PBEsol0 gives SnGe3S2Se2 [Pm] (+2.4% uniaxial strain along [010]) a calculated band gap of 1.98 eV.